TiZrC (R-3m) by r2SCAN -> DOS within ~0.2 eV of E_F 0.589 states/eV per atom, Drude ħω_p (rms average over x, y and z) 3.603 eV, basal-plane Drude plasma energy ħω_p 3.996 eV, bare c-axis plasma frequency ω_p,c 2.645 eV, orientationally averaged ρλ figure of merit 14.84 10⁻¹⁶ Ω m², ρλ perpendicular to the c-axis 12.28 10⁻¹⁶ Ω m²
monoclinic Nb1 W1 (P2₁/m) by PBEsol+DMFT -> maximum PM-phase persistent d-shell moment 0.093 Bohr magnetons, largest instantaneous d-electron local moment 1.714 Bohr magnetons, quasiparticle mass renormalization 1.050
hexagonal gallium nitride, +3% (112̄0) biaxial strain, out-of-plane dimension fixed by AM05 -> E(ε) − E(0) 26.21 meV/atom, ⟨σ_∥⟩ (tension positive) 11.97 GPa
tetragonal As1 Fr1 Na2 Te4 (I4̄2m) by PET-MAD-S 1.6 (machine-learned potential) (remark: without LO-TO splitting) -> top zone-centre optical mode 226 cm⁻¹
Ba3Sr3Te2Se4 (C2) by LAK (remark: doubtful: it includes the strain energy of another functional's geometry) -> enthalpy of formation -2.2 eV per atom
hexagonal Cs1 P1 Zn1 (P6₃/mmc) by HSE06 -> D_calc 4.418 g/cm3, average nearest-neighbour interatomic distance 2.845 Å, unit-cell edge length a 4.130 Å, lattice parameter c 11.67 Å, mean bond length between the Cs site and its 12 nearest neighbours 3.767 Å
trigonal Hf2 Te6 Ti1 (P3̄m1), under biaxial strain of +1% in the (0001) plane by HSE12s+SOC -> DOS within ~0.2 eV of E_F 0.208 states/eV per atom
tetragonal Ag4 Te4 Ti1 (I4̄2m) by BLYP (remark: without LO-TO splitting) -> top zone-centre optical mode 224 cm⁻¹